First-principles data

α-cristobalite SiO2(101) with 4.9 single silanols per nm², etch step (*O)SiCl3 + Cl2(g) → *OCl + SiCl4(g) (Cl2 breaking the last Si-O back bond; once the site has reacted with 2 HCl), 1.63 nm² cell
functional: transition-state theory on RPBE//r2SCAN+rVV10
remark: r2SCAN+rVV10 missed its lab check on barriers; a lower path may exist; this method's largest rise lies between other states
log10 of the rate of crossing the barrier in s⁻¹ (from the gas at 1 Torr, per free site, 25 °C): -42.0
log10 of the rate of crossing the barrier in s⁻¹ (from the gas at 1 Torr, per free site, 250 °C): -23.2
log10 of the rate of crossing the barrier in s⁻¹ (from the gas at 1 Torr, per free site, 600 °C): -13.0